First-principles data

With rev-vdW-DF2//r2SCAN+rVV10, we obtain for the etch step (*Si)SiCl3 + HF(g) + H2O(g) → *SiH + H2O(g) + SiCl3F(g) (HF breaking the last Si-Si back bond, with H2O as the proton's relay) on Si(111) with one H on each top Si atom (1.15 nm² slab cell) (remark: r2SCAN+rVV10 missed its lab check on barriers; a higher saddle may lie on the way; the saddle covers only a later part of the step; the saddle covers only part of the step) a reverse barrier (from the adsorbed products) of 2.39 eV.
With PBEsol ΔSCF on r2SCAN+rVV10 geometries, we obtain for a C atom (bonded to 2 N, and to Ti of the surface) of intact adsorbed 1,3-dimethylimidazol-2-ylidene on bare TiN(100) (coverage 0.86 per nm²) (remark: its lab check passed, but had no case like this; the hole is probably overscreened in this small cell) a core-level C 1s binding energy (from the Fermi level, calibrated to one measured line) of 285.90 eV.
Calculations on an As-on-Ga substitution (As$_\text{Ga}$) in monoclinic Ga$_{2}$O$_{3}$ (most favourable atomic arrangement for each defect charge) with r²SCAN (remark: not checked against measurements) yield a relaxation volume (charge +2, Fermi level at the valence band top) of 1.0 Å³, a relaxation volume (charge +2, Fermi level at the conduction band bottom) of 15.4 Å³, a slope of the formation energy with tensile biaxial strain in the (001) plane (charge +2, Fermi level at the valence band top) of -14 meV/% and a slope of the formation energy with tensile strain under uniaxial stress along [100] (charge +2, Fermi level at the valence band top) of -7 meV/%.
With rev-vdW-DF2, we obtain for a single substitutional Ir impurity in the surface plane of Cu(111) (remark: this method missed its lab check on pure metals) a substitution energy (Ir taken from solid Ir, Cu returned to solid Cu) of 0.59 eV and a segregation energy (from the like site 4.1 Å deep, negative if this site is favored) of 0.36 eV.
Calculations on the gas-phase abstraction ZrCl4 + SiCl3 → ZrCl3 + SiCl4 with r2SCAN-D4//ωB97X-D3(BJ) (remark: the same calculation in ωB97M-V missed its lab check on transition metals' reaction enthalpies) yield a reaction enthalpy at 298 K of 38.3 kJ/mol.
With PBEsol (partly with r2SCAN force constants) + T-matrix and Boltzmann transport, we obtain for a Zr-on-B substitution (Zr$_\text{B}$) in cubic BAs (F$\bar{4}$3m) (q = +1, Zr relaxed off-site, no electron–phonon scattering, defect density 1e20 cm⁻³, T = 300 K, relaxation time approximation) (remark: the same calculation in r2SCAN missed its lab check on dopants that give free carriers; from a small supercell, whose images affect the defect strongly) a phonon frequency (below which 50% of the heat is carried) of 1.6 THz and a phonon mean free path (below which 50% of the heat is carried) of 1200 nm.
With r2SCAN-D4/SMD//B3LYP-D4, we obtain for the aqueous cleavage of the Si-Si bond of Si(SiH3)F2-SiH3 (a cluster model of silicon) by HF2⁻ (3 further explicit waters, etchant at 1 mol/L, associative path) (remark: this method missed its lab check) a Gibbs energy of the product complex relative to the separated reactants (25 °C) of -132.8 kJ/mol.
Calculations on wurtzite AlN in which Ca replaces 12.5% of the cations and 4.17% of the N sites are left vacant for charge compensation (relaxed lattice parameters and positions (zero stress), one Al$_{42}$Ca$_{6}$N$_{46}$ SQS, no configurational averaging) with r²SCAN (remark: the same calculation in r2SCAN+rVV10 missed its lab check) yield an electromechanical coupling kt² of 8.9 %.
Calculations on an O atom (bonded to 2 Zr at 1.99 to 2.16 Å and 1 Ti at 2.03 Å; 2.0 Å into the amorphous ZrO2 from the electrode's outer plane) in a stack of amorphous ZrO$_{2}$ film with TiN(001) top and bottom electrodes with PBEsol ΔSCF on r2SCAN geometries (remark: atoms' shifts narrowly missed their lab check; one small model of the interface; the stack has a lower, rebuilt form; the shift's zero is unsure by a few tenths of an eV) yield a core-level O 1s binding-energy shift (relative to the mean line 3 to 5.5 Å from the metal in the amorphous ZrO2) of -0.36 eV, an initial-state part of the O 1s shift (relative to the mean line 3 to 5.5 Å from the metal in the amorphous ZrO2) of -0.13 eV and a final-state (screening) part of the O 1s shift (relative to the mean line 3 to 5.5 Å from the metal in the amorphous ZrO2) of -0.23 eV.
Calculations on the TS of the protolysis In(CH$_{3}$)$_{3}$(g) + N$_{2}$H$_{4}$(g) → In(NH$_{2}$NH)(CH$_{3}$)$_{2}$(g) + CH$_{4}$(g) (singlet pathway) with ωB97X-D3(BJ) yield a magnitude of the imaginary frequency of 1559 cm-1 and a total Hirshfeld charge on the first reactant's atoms of 0.06 e.
Calculations on one NO molecule in hydrogenated amorphous silicon nitride (SiN:H) with 20% H (modelled as Si44N62H26) with transition-state theory on PBE0-D3(BJ) on r2SCAN+rVV10 geometries (remark: not checked against measurements; the glass is a bond-switching model; the search can miss sites where the gas takes an electron or reacts; for the intact gas, which may also react with the glass; uncertain by an order of magnitude or more; a real film may be far more permeable; in some cells the gas is partly an ion, which semilocal DFT favours, or the gas reacts beyond the saddle, or some of the gas's spin passes to the glass) yield a log10 of the permeability in mol/(m s Pa) (dilute gas, 25 °C, median over 5 cells) of -50.5, a log10 of the permeability in mol/(m s Pa) (dilute gas, 200 °C, median over 5 cells) of -37.8 and a log10 of the permeability in mol/(m s Pa) (dilute gas, 400 °C, median over 5 cells) of -31.3.
With RPBE//rev-vdW-DF2, we obtain for the reaction Co(Me-amd)2* → Co(CH3NC(CH3)NCH2)(Me-amd)* + H* on Co(0001) (Me-amd: N,N'-dimethylacetamidinate) (remark: this method puts whole depositions too far uphill) a reaction energy (each species adsorbed separately) of 0.32 eV.
Calculations on a freestanding (111)-oriented monoclinic Hf$_{0.5}$Zr$_{0.5}$O$_{2}$ (P21/c) thin film with a thickness of 8 cation layers (Hf and Zr on alternate atomic planes, top and bottom surfaces each with 4 × (2 F in place of one O) per 49 Å² cell) with PBEsol on r2SCAN+rVV10 geometries (remark: not checked against measurements) yield a surface energy (mean of both faces, relative to the crystal and free HF and H2O at 0 K) of -0.70 J/m2, an energy relative to the bulk monoclinic (P21/c) phase and free HF and H2O at 0 K of -133.7 meV per cation, an energy change from the bare film (per O replaced by 2 F, taking up HF and giving off H2O, negative if favorable) of -1.559 eV and a magnitude of the difference between its faces' vacuum levels of 0.01 eV.
With LAK on r2SCAN geometries, we obtain for niobium-doped P6₃mc ZnO with 2.08% substitution on the zinc sublattice (8.8×10²⁰ dopant atoms/cm³) (periodic array of neutral dopants, at the undoped r2SCAN lattice, site symmetry m, no spin-orbit coupling) (remark: not checked against measurements; another form is close in energy, and other methods may prefer it) a mean energy of the minority-spin Nb d level in the conduction band (above the valence band edge) of 4.46 eV, a bottom of the minority-spin Nb d level in the conduction band (above the valence band edge) of 3.80 eV, a top of the minority-spin Nb d level in the conduction band (above the valence band edge) of 5.25 eV, a filling of the minority-spin Nb d level in the conduction band of 0.0 % and a share on Nb of the minority-spin Nb d level in the conduction band of 55 %.
Calculations on a Cl–Cl defect pair (Cl$_\text{O}$–Cl$_\text{O}$) in corundum (Al$_{2}$O$_{3}$) (in the q = +2 charge state) with r²SCAN yield a Bader charge of Al (one atom 3.3 Å from the defect's centre) of 2.49 e, a Bader charge of O (mean over 2 atoms 3.5 Å from the defect's centre) of -1.69 e, a Bader charge of O (one atom 3.7 Å from the defect's centre) of -1.69 e, a Bader charge of Al (one atom 3.7 Å from the defect's centre) of 2.49 e, a Bader charge of O (one atom 4.0 Å from the defect's centre) of -1.67 e and a Bader charge of Al (one atom 4.3 Å from the defect's centre) of 2.50 e.
Calculations on gaseous GaCl2Br (name: bromodichlorogallium) with CCSD(T)//ωB97X-D3(BJ) (remark: not checked against measurements) yield an adiabatic ionization energy of 10.93 eV, a vertical electron affinity of 0.55 eV, an adiabatic electron affinity of 1.91 eV and an anion vertical detachment energy of 3.19 eV.
With r²SCAN, we obtain for a Zn atom (bonded to 4 O; 3.31 Å from the defect) at interstitial H (charge -1; as H on metal; nearest metals Zn at 1.6 Å, Zn at 2.7 Å, Zn at 2.8 Å, Zn at 3.0 Å and Zn at 3.2 Å) in non-crystalline Ga-Zn oxide of metal composition Ga:Zn = 1:5 (remark: not checked against measurements; a learned potential made the glass; usually not the lowest form at this charge; includes a lasting rearrangement of the glass; without the cell's charged background, about 0.2 eV higher per unit of positive charge; with the core hole its sign may differ) an initial-state Zn 1s binding-energy shift (relative to its element's mean in the defect-free film) of -0.27 eV and an initial-state Zn 1s binding-energy shift (relative to the same atom without the defect) of 0.03 eV.
With harmonic transition-state theory on optB88-vdW//rev-vdW-DF2, we obtain for the reaction Rh(EtCp)(cod)* → Rh(cyclo[C(CHCH3)CHCHCHCH])(cod)* + H* on Rh(111) precovered with 1.3 (EtCp) per nm² (1.57 nm² cell, cod: 1,5-cyclooctadiene) (remark: the same calculation in rev-vdW-DF2 missed its lab check on clean surfaces' barriers; any barrier to entering the layer is left out; may be too fast, as any rise to the separated fragments isn't counted) a log10 of the reaction probability per collision from the gas (300 °C, if the layer doesn't block it) of 0.0.
With PBE0-D3(BJ)//ωB97X-D3(BJ), we obtain for gaseous MeNHNH2 (name: methylhydrazine) a vertical ionization energy of 9.24 eV and an adiabatic ionization energy of 7.34 eV.
Calculations on the metal atom (of those within 4 Å) whose 1s level changes most at interstitial H (charge +1) in non-crystalline In–Ga–Zn oxide with [In]:[Ga]:[Zn] = 2:2:1 with LAK on r2SCAN geometries (remark: such values missed their lab check; a learned potential made the glass; some sites include a lasting rearrangement of the glass) yield a size of the quadrupole coupling C_Q of ⁶⁷Zn (mean over 10 sites where that is Zn) of 23.5 MHz, a size of the quadrupole coupling C_Q of ⁶⁷Zn (lowest of 10 sites where that is Zn) of 12.9 MHz, a size of the quadrupole coupling C_Q of ⁶⁷Zn (highest of 10 sites where that is Zn) of 35.2 MHz, a scatter (1σ) of the size of the quadrupole coupling C_Q of ⁶⁷Zn (over 10 sites where that is Zn) of 6.3 MHz, a size of the quadrupole coupling C_Q of ⁷¹Ga (mean over 11 sites where that is Ga) of 21.7 MHz and a size of the quadrupole coupling C_Q of ⁷¹Ga (lowest of 11 sites where that is Ga) of 12.7 MHz.
Calculations on the gas-phase reaction SiI4 + HF → SiFI3 + HI with transition-state theory on ωB97M-V//PBE0-D3(BJ) (remark: not checked against measurements; the barrier from the reactants' complex may be much higher) yield a log10 of the rate per molecule in s⁻¹ under 100 Pa of the co-reactant (200 °C) of -9.6, a log10 of the rate per molecule in s⁻¹ under 100 Pa of the co-reactant (300 °C) of -7.2 and a log10 of the rate per molecule in s⁻¹ under 100 Pa of the co-reactant (400 °C) of -5.5.
Calculations on MgNi$_{3}$B$_{2}$ (P6$_{4}$22) (crystal structure from r2SCAN) with GGA-PBEsol yield a ballistic conductance per area (across the (0001) plane) of 0.232 ×10¹⁵ S/m², a ballistic conductance per area (across the (10-10) plane) of 0.154 ×10¹⁵ S/m², a ballistic conductance per area (across the (11-20) plane) of 0.157 ×10¹⁵ S/m² and a ballistic conductance per area (across the (10-11) plane) of 0.182 ×10¹⁵ S/m².
With detailed balance with unit sticking on optB88-vdW//rev-vdW-DF2, we obtain for SiHCl3 adsorbed on Co/Si-terminated CoSi2(110) (remark: the same calculation in rev-vdW-DF2 missed its lab check on binding energies; some starts fell apart, so it may be short-lived) a log10 of the desorption rate constant in s⁻¹ (200 °C) of 11.1, a log10 of the desorption rate constant in s⁻¹ (300 °C) of 11.9 and a log10 of the desorption rate constant in s⁻¹ (400 °C) of 12.4.
With B2GP-PLYP-D3(BJ)//ωB97X-D3(BJ), we obtain for the gas-phase dissociation SnMeCl3 → SnCl3 + CH3 (remark: not checked against measurements) a bond dissociation energy at 0 K of 2.85 eV.